Simulation summary

With LAK on r²SCAN geometries, we obtain for an O atom (bonded to 4 Ga at 1.94 to 2.01 Å) in a-InGaZnO (In:Ga:Zn = 1:4:1) (defect-free, quenched sample 7) (remark: such values missed their lab check; a learned potential made the glass) an electric quadrupole coupling constant C_Q of the O-17 nucleus of -1.51 MHz.
With detailed balance with unit sticking on RPBE//rev-vdW-DF2, we obtain for AlHCl$_2$ adsorbed on Al-terminated D023-ZrAl$_3$(110) (remark: the same calculation in rev-vdW-DF2 missed its lab check on binding energies) a log10 of the desorption rate constant in s⁻¹ at 200 °C of 1.8, a log10 of the desorption rate constant in s⁻¹ at 300 °C of 4.4 and a log10 of the desorption rate constant in s⁻¹ at 400 °C of 6.2.